Simulation summary

Task: estimate the r²SCAN result for a slab model of the (001) surface of TiGe2 (thickness of about 11 Å, with substitution of the outermost Ti by Mo).
Answer: electron work function 4.54 eV

Task: estimate the r²SCAN result for AgCu5Sn2 (space group Pmm2).
Answer: electronic density of states near the Fermi level (within about 0.4 eV) 0.247 states/eV per atom

Q: What does GGA-PBE give for a two-dimensional structure of ordered Hf0.75Zr0.25Se2 (space group P2/m) (thickness of 2 layers)?
A: The E_vac − E_VBM is 5.45 eV.

Task: estimate the GGA-PBE result for NaCuAs (space group P6_3/mmc).
Answer: unit-cell parameter a 4.063 angstrom and unit cell dimension c 8.827 angstrom

Q: What does DFT-LDA give for I substituting for Se (next to 1 Bi and 2 Sb) in a sheet of BiSbSe2Te (1 in 8) (remark: doubtful)?
A: The electron work function is 4.82 eV.

Task: estimate the GGA-PBE result for the bcc Nb (110) surface (18.5 Å slab) (remark: doubtful: it includes the strain energy of another functional's geometry).
Answer: surface energy σ 2.06 J m⁻²
When Nb (Im-3m) is measured, the mean surface energy is 2.1 J/m² (high temperature, printed temperature unit doubtful).

Task: estimate the DFT-LDA result for a (110) film of LiAl (about 11 Å thick).
Answer: theoretical energy gap 0.00 eV

Q: What does GGA-PBEsol give for a slab model of the (100) surface of NaHS (~11 Å thick, indexed on the ordered crystal's axes)?
A: The E_vac − E_VBM is 4.98 eV.

Q: What does GGA-PBE give for Sn3Ge6Se4S2Te3 (space group Cm)?
A: The V/N is 26.4 Å³ per atom.

Q: What does PET-OMat-S (machine-learned potential) give for the Ni2ZnCu (110) surface (space group Fm-3m) (8.0 Å slab)?
A: The surface energy σ is 1.67 J m⁻².

Q: What does GGA-PBEsol give for the zircon-type LuVO4 (110) surface (7.4 Å slab)?
A: The surface energy σ is 0.88 J m⁻².

Task: estimate the GGA-PBE result for the ferroelectric LiTaO3 (11-20) surface (space group R3c) (5.2 Å slab).
Answer: E_vac − E_CBM 2.45 eV